Simulation summary

Formula, Symmetry, Method, Density of states within about 0.4 eV of the Fermi energy [states/eV per atom], G_VRH [GPa], E_Hill [GPa], C11 [GPa], C12 [GPa], C13 [GPa]
Cu1 Ga1 Zr1, "P-6m2, no. 187", PBEsol, 0.492, 81.60, 203.6, 248.6, 94.58, 87.29